DFT results

With r2SCAN, we obtain for CuIrO₄ (110) [I4₁md] (slab thickness = 8.8 Å) a density of electronic states g(E) within roughly 0.2 eV on either side of the Fermi level of 0.565 states/eV per atom.
Calculations on CoNi3Al3 [Imm2] with BLYP yield a density of electronic states g(E) within roughly 0.2 eV on either side of the Fermi level of 0.872 states/eV per atom, a spin polarization near the Fermi level of -41.17 % and a largest atomic spin magnetic moment of 0.834 μB.
Calculations on AlFeGe (001) [P4/nmm] (slab thickness = 5.5 Å) with mTASK yield a density of electronic states g(E) within roughly 0.2 eV on either side of the Fermi level of 0.657 states/eV per atom.
With PBEsol, we obtain for La₆S₂SbTe₃ (010) [C2/m] (slab thickness = 19.6 Å) a density of electronic states g(E) within roughly 0.2 eV on either side of the Fermi level of 0.592 states/eV per atom.
With HSE06, we obtain for BiMoTi₄ [C2/m] a density of electronic states g(E) within roughly 0.2 eV on either side of the Fermi level of 0.395 states/eV per atom.
With HISS+SOC, we obtain for HfInNiPt [F-43m] a density of electronic states g(E) within roughly 0.2 eV on either side of the Fermi level of 0.417 states/eV per atom and a ⟨vF⟩ of 5.748 10⁵ m/s.
Calculations on Cr₈W (110) [I4/mmm] (slab thickness = 18.2 Å) with r2SCAN+rVV10 yield a density of electronic states g(E) within roughly 0.2 eV on either side of the Fermi level of 0.752 states/eV per atom.
Calculations on Al₆CoCu₃ (11-20) [P3m1] (slab thickness = 4.1 Å) with PBEsol yield a density of electronic states g(E) within roughly 0.2 eV on either side of the Fermi level of 0.571 states/eV per atom.
Calculations on AlPd₂ (101) [I4/mmm] (slab thickness = 14.1 Å) with r2SCAN+rVV10 (remark: doubtful) yield a density of electronic states g(E) within roughly 0.2 eV on either side of the Fermi level of 0.343 states/eV per atom.
Calculations on In₄SbTe₃ (100) [I4/mmm] (slab thickness = 12.3 Å) with HSE06 yield a density of electronic states g(E) within roughly 0.2 eV on either side of the Fermi level of 0.303 states/eV per atom.
With r2SCAN, we obtain for the (001) surface of VGa2Al8 [P-1] (6.9 Å film) a density of electronic states g(E) within roughly 0.2 eV on either side of the Fermi level of 0.477 states/eV per atom.
Calculations on Pt₃Sn₄ (110) [C2/m] (slab thickness = 8.0 Å) with MS-PBEl yield a density of electronic states g(E) within roughly 0.2 eV on either side of the Fermi level of 0.510 states/eV per atom.
Calculations on the (001) surface of Pt5Ni4 [C2/m] (15.1 Å film) with r2SCAN yield a density of electronic states g(E) within roughly 0.2 eV on either side of the Fermi level of 1.061 states/eV per atom, a spin polarization near the Fermi level of -51.93 % and a largest atomic spin magnetic moment of 1.014 μB.
With PBEsol, we obtain for AgAuZr₆ (100) [I4/mmm] (slab thickness = 6.7 Å) a density of electronic states g(E) within roughly 0.2 eV on either side of the Fermi level of 1.613 states/eV per atom.
With rVV10, we obtain for TaNbAgS4 [P3m1] a density of electronic states g(E) within roughly 0.2 eV on either side of the Fermi level of 0.461 states/eV per atom.
Calculations on Zn₃Zr₂ [Cmcm] with r2SCAN+SOC yield a density of electronic states g(E) within roughly 0.2 eV on either side of the Fermi level of 0.866 states/eV per atom.